1. AuCuMg₄ (space group I422, #97): PBEsol N(E) within ~0.4 eV of E_F 0.355 states/eV per atom
2. CuGa₆Sr (space group P4/mmm, #123): PBEsol N(E) within ~0.4 eV of E_F 0.252 states/eV per atom
3. CoGa₄Rh₃ (space group P4/mmm, #123): BEEF-vdW N(E) within ~0.4 eV of E_F 0.405 states/eV per atom, spin polarization near the Fermi level 7.80 %, highest spin moment of any atom 0.533 μ_B
4. laitakarite (Bi₄SSe₂), neutral B interstitial defect, supercell size: 28 atoms: MS1 N(E) within ~0.4 eV of E_F 0.274 states/eV per atom
5. BaIrPdIn2 (space group P4/nmm), neutral In vacancy (4-fold site), 30-atom cell: r2SCAN+rVV10 N(E) within ~0.4 eV of E_F 0.473 states/eV per atom
6. AgCuGeTe₄Zn (space group I4̄, #82), Ga incorporated on the Zn sublattice, on 1 of 5 sublattice sites: r2SCAN+SOC N(E) within ~0.4 eV of E_F 0.182 states/eV per atom
7. Ag₃Al₂La (space group P6/mmm, #191): r2SCAN N(E) within ~0.4 eV of E_F 0.526 states/eV per atom
8. Hf3Te2 (space group I4/mmm), Ti substituting for Hf (10-fold site), 16.7% Ti: rVV10 N(E) within ~0.4 eV of E_F 0.720 states/eV per atom
9. CaCoRuSi₂ (space group I4̄m2, #119), Pt incorporated on the Co sublattice, on 1 of 5 sublattice sites: HISS N(E) within ~0.4 eV of E_F 0.317 states/eV per atom
10. delta-Al₃Pd₂, Ca incorporated on the Pd sublattice, on 1 of 18 sublattice sites: r2SCAN N(E) within ~0.4 eV of E_F 0.235 states/eV per atom
11. C₂Cr₄GeP (space group P6̄m2, #187), Se incorporated on the P sublattice, on 1 of 4 sublattice sites: HSE06 N(E) within ~0.4 eV of E_F 0.225 states/eV per atom, spin polarization near the Fermi level -4.54 %, total magnetic moment per cell 41.67 μ_B, highest spin moment of any atom 2.659 μ_B
12. Ag₂BiO₄ (space group I4₁/a, #88): r2SCAN N(E) within ~0.4 eV of E_F 0.484 states/eV per atom
13. Cu₃Pt₅ (space group R3̄m, #166), neutral vacant Pt site (site 2 of 3), supercell size: 32 atoms: WC N(E) within ~0.4 eV of E_F 0.736 states/eV per atom
14. Br₂Cs₂I₄Ta (space group C2/m, #12), Rb incorporated on the Cs sublattice, on 1 of 8 sublattice sites: r2SCAN+D3(BJ) N(E) within ~0.4 eV of E_F 0.689 states/eV per atom
15. BiCu₄Sn₃ (space group Pmm2, #25), Pb incorporated on the Bi sublattice, on 1 of 4 sublattice sites: LDA N(E) within ~0.4 eV of E_F 0.350 states/eV per atom
16. BaCuSi (space group P4/nmm, #129), neutral vacant Si site, supercell size: 24 atoms: r2SCAN N(E) within ~0.4 eV of E_F 0.523 states/eV per atom